Simulation summary

With one-shot HSE06 on r2SCAN+rVV10 orbitals and geometries, we obtain for a free-standing (110)-oriented film of polar orthorhombic HfO2 (Pmn21, 5 cation layers thick) (Miller indices referred to a 3.4 × 5.1 × 3.8 Å cell, under +3% biaxial strain, clean surfaces) (remark: not checked against measurements; the k-mesh can miss a band edge) an ionisation energy (mean of both faces) of 7.72 eV, an electron affinity (mean of both faces) of 2.58 eV and a computed band gap (counting any surface states) of 5.15 eV. With rev-vdW-DF2, we obtain for an ordered monolayer of the thiol C6H5F9S (R-SH → RS* + ½ H2, R = 1H,1H,2H,2H-perfluorohexyl) on adsorbate-free Mo(110) surface (remark: this kind of calculation missed its lab check) a packing density with the lowest energy per molecule (out of 2.38, 2.86 and 3.58) of 2.86 molecules/nm². With DFT (r2SCAN), we obtain for fcc Ir Σ5 (210)[001] symmetric tilt grain boundary with Si segregant (with 1.21 solute atoms per square nanometre) (remark: this method missed its lab check) a segregation energy from its most stable site in bulk Ir (negative if bound) (most stable site) of -1.28 eV. With DFT (r2SCAN), we obtain for mode I cleavage on (111) in titanium aluminide (P4/mmm) (L10 phase, interplanar spacing 2.31 Å at the cut, each face terminated by both Ti and Al) (remark: r2SCAN probably overstates the clean faces' magnetism) a traction (at a rigid opening of 0.15 Å) of 11.9 GPa, a traction (at a rigid opening of 0.3 Å) of 19.1 GPa, a traction (at a rigid opening of 0.45 Å) of 22.2 GPa, a traction (at a rigid opening of 0.6 Å) of 23.7 GPa, a traction (at a rigid opening of 0.65 Å) of 23.7 GPa and a traction (at a rigid opening of 0.8 Å) of 22.9 GPa. Calculations on O3 adsorbed on Ru(10-15) with detailed balance with unit sticking on rev-vdW-DF2 (remark: this method missed its lab check on binding energies; some starts fell apart, so it may be short-lived) yield a log10 of the desorption rate constant in s⁻¹ (200 °C) of -26.2, a log10 of the desorption rate constant in s⁻¹ (300 °C) of -18.9 and a log10 of the desorption rate constant in s⁻¹ (400 °C) of -13.8. With ωB97M-V//r2SCAN+rVV10, we obtain for CH4/Ge(100)-(2×1) with OH and H on opposite ends of each dimer and every OH on the same side of the row (coverage 0.78 × 10¹⁴ cm⁻², molecular state) (remark: not checked against measurements) an adsorption energy (negative if bound) of -0.15 eV. With transition-state theory with Eckart tunneling on ωB97M-V//ωB97X-D3(BJ), we obtain for the gas-phase ligand exchange TiBr4 + SiH(CH3)3 → TiHBr3 + SiBr(CH3)3 (remark: not checked against measurements) a log10 of the reaction probability per collision (100 °C, high-pressure limit) of -18.2, a log10 of the reaction probability per collision (200 °C, high-pressure limit) of -15.5, a log10 of the reaction probability per collision (300 °C, high-pressure limit) of -13.7 and a log10 of the reaction probability per collision (400 °C, high-pressure limit) of -12.4. Calculations on Ruddlesden-Popper Sr4Ti3O10 with 2 Al for Ti and 1 O vacancy in 2 formula units (lowest arrangement found, stress-free, space group Amm2, the ideal Ruddlesden-Popper cell's axes a ≤ b, single domain at 0 K and fixed strain) with DFT (PBEsol) (remark: the same calculation in r2SCAN+rVV10 missed its lab check) yield a mean static permittivity of 44.7, a static permittivity along a of 54.1, a static permittivity along b of 54.1 and a static permittivity along c of 25.9. With DFT (LDA), we obtain for Mg-substituted m-phase HfO2 (P21/c) with a Mg cation fraction of 3.12% and a compensating O-vacancy fraction of 1.56% (in-plane lattice fixed to the polar phase's (111) plane at +2% biaxial strain, most stable orientation of this phase, one Hf31MgO63 special quasirandom structure) (remark: not checked against measurements) a mean static permittivity (at fixed strain) of 18.1, a static permittivity normal to the film (at fixed strain, with its long axis at about 55° to the film's normal, its twofold axis at about 55° to the film's normal and the normal within its obtuse angle) of 19.1, a mean optical permittivity of 5.06, a lowest principal static permittivity (at fixed strain) of 15.3, a middle principal static permittivity (at fixed strain) of 19.2 and a highest principal static permittivity (at fixed strain) of 19.9. Calculations on B3-type Ga0.75Sc0.25N with B at 12.5% cation-site occupancy (zero pressure, one Ga30Sc12B6N48 SQS) with DFT (LDA) (remark: not checked against measurements) yield an energy relative to the wurtzite phase of 32.8 meV per formula unit. With ωB97X-D3(BJ), we obtain for gaseous Al(NHSi(OSiH3)3)(CH3CH(CH3)O)(CH3) a dipole moment of 1.72 D. With HISS, we obtain for a C dangling bond (backed by three Si, a C adatom on the hollow site) near the interface of SiO2 on the polar faces of 4H-SiC (model 4) (0.4 Å into the amorphous SiO2 from interface 1, the Si face, (0001), of 4H-SiC against SiO2) (remark: one site in one model; shallow levels aren't counted) a stable charge with the Fermi level at the VBM of 4H-SiC of 1 e and a stable charge with the Fermi level at the CBM of 4H-SiC of -1 e. Calculations on the reactant complex of the gas-phase reaction MoOF4 + Si(OH)(OSiH3)3 → Mo(OSi(OSiH3)3)(OH)F4 (singlet; second reactant: a molecular model of a lone silanol; surface modeled: silica) with ωB97M-V//ωB97X-D3(BJ) (remark: not checked against measurements) yield an enthalpy at 298 K relative to the separated reactants of -33.7 kJ/mol. With HSE06 on r2SCAN+rVV10 geometries, we obtain for monoclinic (P21/c) HfO2 with Gd on 6.25% of the cation sites and compensating vacancies on 1.56% of the O sites (stress-free, one quasi-random Hf30Gd2O63 cell) (remark: not checked against measurements; 4f levels left out) a highest filled level relative to the polar Pca21 phase's (aligned at the anions) of 0.05 eV and a lowest empty level relative to the polar Pca21 phase's (aligned at the anions) of 0.58 eV. With r2SCAN + transition-state theory with a kT/h prefactor, we obtain for a germanium dangling bond with two Si back-bonds and one Ge back-bond near the SiO2/Si0.25Ge0.75(001) interface, Si0.25Ge0.75 relaxed (0.9 Å into the Si0.25Ge0.75 from interface 1, total charge +1, reaction: Ge-H + H on an anion → bare Ge + H2) (remark: one path at one site in one model; the same calculation in HSE06 missed its lab check) a log10 of the zero-point-corrected reverse rate per second (at 125 °C) of 6.2 and a log10 of the zero-point-corrected reverse rate per second (at 400 °C) of 9.2. With r2SCAN-D4//ωB97X-D3(BJ), we obtain for the dipolar dissociation (DD) channel e⁻ + SiClI3 → Cl⁻ + [SiI3]⁺ + e⁻ (gas phase) (remark: not checked against measurements) a thermochemical threshold energy at 0 K of 7.88 eV. With CCSD(T)//PBE0-D3(BJ), we obtain for the gas-phase reaction Ti(SiH3)(NMe2)3 → Ti(SiH3)(NMe2)2 + NMe2 (remark: not checked against measurements) a bond dissociation enthalpy at 298 K of 379.0 kJ/mol. Calculations on the peroxide state of self-trapped holes (charge +2) in amorphous In-Ga oxide with cation ratio In:Ga = 2:1 (on atoms within a few Å of an O site at the VBM, initial O–In bond lengths 2.14, 2.19, 2.20 and 2.27 Å) with hybrid DFT (HSE06) (remark: a learned potential made the glass; not checked against measurements, and a related check on crystals missed; one site in one model) yield a transition level below conduction band (+2/0) of 1.14 eV and a transition level above valence band (+2/0) of 1.25 eV. Calculations on Ti2InN (P63/mmc) (r2SCAN-relaxed structure) with hybrid DFT (HSE06) yield a ballistic conductance per area (across the (0001) plane) of 0.475 ×10¹⁵ S/m², a ballistic conductance per area (across the (10-10) plane) of 0.400 ×10¹⁵ S/m², a ballistic conductance per area (across the (11-20) plane) of 0.400 ×10¹⁵ S/m² and a ballistic conductance per area (across the (10-11) plane) of 0.409 ×10¹⁵ S/m². With HSE06 on r2SCAN geometries, we obtain for an In atom (bonded to 5 O; 2.68 Å from the defect) at interstitial H (charge -1; as a hydroxyl; nearest metals Zn at 2.5 Å, Ga at 2.5 Å, In at 2.6 Å, In at 2.7 Å and Zn at 3.0 Å) in a-InGaZnO4 at a low density of 5.24 g/cm³ (remark: such values missed their lab check, which had only other elements; a learned potential made the glass; metals trap two of the electrons, and in HSE06 such forms are almost never as stable as charge +1; includes a lasting rearrangement of the glass) a quadrupole coupling C_Q of ¹¹⁵In of -304 MHz. With PBE0-D3(BJ), we obtain for the gas-phase reaction Mo(O)Et4 → Mo(O)HEt3 + C2H4 (remark: not checked against measurements) a reaction enthalpy at 298 K of 86.0 kJ/mol and a reaction entropy at 298 K and 1 bar of 154 J/(mol K). Calculations on Ruddlesden-Popper Sr3Ti2O7 with 1 Ti replaced by Zr per 2 formula units (stress-free C2 structure) with DFT (LDA) (remark: not checked against measurements; its symmetry isn't settled) yield a computed band gap of 2.01 eV. Calculations on the band of the twist of SiH2 bonded to Ge and Si (mixed with the wag of SiH2 bonded to Ge and Si; one mode per cell) at the reacting site after the step Si2H6(g) → Si2H5* + H* (at the two atoms of one dimer (bare Si and bare Ge)) on bare Si(001) slab with the (2×1) reconstruction (simulation cell of 2.4 nm²) with rev-vdW-DF2 (remark: not checked against measurements; the product may have lower forms) yield an infrared intensity (per cell, field normal to the surface) of 0.3 km/mol. With PBE0-D3(BJ)//ωB97X-D3(BJ), we obtain for the gas-phase dissociative electron attachment e⁻ + SnBr → Sn⁻ + Br (remark: not checked against measurements) a thermochemical threshold energy at 0 K of 2.16 eV. With harmonic transition-state theory on RPBE//rev-vdW-DF2, we obtain for the SiH3F* → SiH2F* + H* step on the Si-terminated PtSi(011) slab (axes b < a < c) (remark: the reactant is unbound in this method, so this means little) a log10 of the forward rate constant in s⁻¹ (200 °C) of 7.1, a log10 of the forward rate constant in s⁻¹ (300 °C) of 7.9 and a log10 of the forward rate constant in s⁻¹ (400 °C) of 8.4. Calculations on an O vacancy with added F near the interface of amorphous Al2O3 on amorphous In3GaZn2O8 (5.2 Å into the amorphous Al2O3 from interface 1) with DFT (r2SCAN) (remark: one site in one model; shallow levels aren't counted) yield a stable charge across the gap of amorphous In3GaZn2O8 of 1 e. Calculations on silicon-doped ZrO2, antipolar orthorhombic phase (Pbca), dopant concentration 6.25% of cation sites (in-plane lattice fixed to the polar phase's (001) plane at -1% biaxial strain, most stable orientation of this phase, one Zr30Si2O64 special quasirandom structure) with HSE06 on r2SCAN+rVV10 geometries (remark: not checked against measurements) yield a highest filled level relative to the polar Pca21 film's (aligned at the anions) of 0.03 eV and a lowest empty level relative to the polar Pca21 film's (aligned at the anions) of -0.25 eV. With DFT (PBEsol), we obtain for Pca2₁ HfO2 with 25% Sn on the cation sites (fully relaxed, one Hf24Sn8O64 SQS, uniform shift-across (SA) switching path through Pbcm, O passing through the cation planes) (remark: the same calculation in r2SCAN+rVV10 missed its lab check; real films switch at far lower fields) an intrinsic coercive field from the path's steepest slope (forward) of 16.6 MV/cm and an intrinsic coercive field from the path's steepest slope (backward) of 16.6 MV/cm. Calculations on ZrBi (Cmcm) (r2SCAN structure, axes a < b < c) with PBEsol + Boltzmann transport with a constant mean free path (remark: the same calculation in r2SCAN missed its lab check) yield an ordinary weak-field Hall coefficient at 295 K (negative if electron-like) (field along a) of -0.891 ×10⁻¹⁰ m³/C, an ordinary weak-field Hall coefficient at 295 K (negative if electron-like) (field along b) of 7.12 ×10⁻¹⁰ m³/C, an ordinary weak-field Hall coefficient at 295 K (negative if electron-like) (field along c) of 8.24 ×10⁻¹⁰ m³/C and an ordinary weak-field Hall coefficient at 295 K (negative if electron-like) (averaged over directions) of 4.82 ×10⁻¹⁰ m³/C. With optB88-vdW//rev-vdW-DF2, we obtain for the decomposition of adsorbed Ta(CH3CH(CH2)CH3)F4 into adsorbed TaF4 and adsorbed CH3CH(CH2)CH3 on the Al-terminated (110) surface of Al3Ta (remark: the same calculation in rev-vdW-DF2 missed its lab check; the barrier may be too low, as DFT didn't follow the whole path) an activation barrier from the adsorbed reactant of 0.52 eV. Calculations on a Ga atom (neighbours O at 1.80, 1.84 and 1.90 Å; nearest metal Ga at 2.61 Å; 3.78 Å from the defect) at an O vacancy holding one H (charge 0; as H on metal; the missing O was bonded to 3 Ga; nearest metals Ga at 1.7 Å, Ga at 1.8 Å, Ga at 2.4 Å, Ga at 3.0 Å and Ga at 3.2 Å) in glassy Ga2O3 with LAK on r2SCAN geometries (remark: not checked against measurements; a learned potential made the glass; the isotropic part lacks core polarization; this form is never the stable one in HSE06) yield an isotropic ⁶⁹Ga hyperfine coupling of 1149 MHz, a principal ⁶⁹Ga hyperfine value (smallest in size) of 1082 MHz, a principal ⁶⁹Ga hyperfine value (middle in size) of 1089 MHz and a principal ⁶⁹Ga hyperfine value (largest in size) of 1277 MHz. Calculations on Ca-substituted polar orthorhombic Hf0.5Zr0.5O2 with Ca on 3.12% of cation sites and 1.56% of the O sites vacant to compensate it (biaxially strained (-1%) (111) film, one Zr16Hf15CaO63 special quasi-random supercell, monodomain state, direction 1 the long axis and direction 3 the polar axis, with P measured from fluorite) with DFT (LDA) (remark: not checked against measurements) yield a piezoelectric constant d33,f of a clamped film (along its normal) of -2.44 pm/V.